Simulation summary

formula; space group; functional; net magnetic moment [μB per atom]
ordered Ga0.5Al0.5IBr; Fmm2; r2SCAN+D4; 0.0